DFT results

[PBEsol+DMFT at 600 K, paramagnetic, with an assumed rate for phonons] Na2Ni2Co3AlO12 (P31m, No. 157), double counting: following, bands: pbesol, kelvin: 600: ρ (paramagnetic, DMFT, T = 600 K) = 962 μΩ·cm, DMFT thermopower in the paramagnetic state at 600 K = 53 μV/K
[r2SCAN+DMFT at 600 K with J = 1.2 eV and a fixed double counting, paramagnetic, with an assumed rate for phonons] FeTe (P63/mmc, No. 194), j: 1.2, double counting: fixed, bands: r2scan, kelvin: 600: ρ (paramagnetic, DMFT, T = 600 K) = 166 μΩ·cm, DMFT thermopower in the paramagnetic state at 600 K = 0.0 μV/K
[r2SCAN+DMFT at 600 K with a fixed double counting, paramagnetic, with an assumed rate for phonons] RuVO4 (Pc, No. 7), double counting: fixed, bands: r2scan, kelvin: 600 (remark: with mostly assumed scattering): ρ (paramagnetic, DMFT, T = 600 K) = 287 μΩ·cm
[r2SCAN+DMFT at 600 K with a fixed double counting, paramagnetic, with an assumed rate for phonons] Nd7Ru8O24 (Pm, No. 6), double counting: fixed, bands: r2scan, kelvin: 600: ρ (paramagnetic, DMFT, T = 600 K) = 312 μΩ·cm
[r2SCAN+DMFT at 600 K, paramagnetic, with an assumed rate for phonons] Mg2MnCu3Sb3 (Imm2), double counting: following, bands: r2scan, kelvin: 600 (remark: with mostly assumed scattering): ρ (paramagnetic, DMFT, T = 600 K) = 2531 μΩ·cm, DMFT thermopower in the paramagnetic state at 600 K = -13 μV/K
[r2SCAN+DMFT at 600 K, paramagnetic, with an assumed rate for phonons] MnAg2 (Immm, No. 71), double counting: following, bands: r2scan, kelvin: 600: ρ (paramagnetic, DMFT, T = 600 K) = 35 μΩ·cm, DMFT thermopower in the paramagnetic state at 600 K = 16 μV/K
[r2SCAN+DMFT at 600 K with J = 0.2 eV and a fixed double counting, paramagnetic, with an assumed rate for phonons] FeNi8 (I4/mmm, No. 139), j: 0.2, double counting: fixed, bands: r2scan, kelvin: 600 (remark: with mostly assumed scattering): ρ (paramagnetic, DMFT, T = 600 K) = 38 μΩ·cm
[r2SCAN+DMFT at 600 K with a fixed double counting, paramagnetic, with an assumed rate for phonons] SrLaRhRuO6 (Pm), double counting: fixed, bands: r2scan, kelvin: 600: ρ (paramagnetic, DMFT, T = 600 K) = 1708 μΩ·cm, DMFT thermopower in the paramagnetic state at 600 K = 17 μV/K